Calculated properties

| compound | space group | theory | mean distance from Mn to its 6 nearest neighbours [Å] |
|---|---|---|---|
| Mg3MnSn2Br18 | P-1 | DFT-r2SCAN | 2.482 |